Calculated properties

Formula	Space group	Theory	Remark	Energy of mixing ΔE_mix (reference states: NaCl and NaBr, both in space group Fm-3m) [meV per atom]
Na4Br3Cl	Pm-3m	HSE06	doubtful: it includes the strain energy of another functional's geometry	8.511
Na2BrCl	P4/mmm	HSE06	doubtful: it includes the strain energy of another functional's geometry	11.87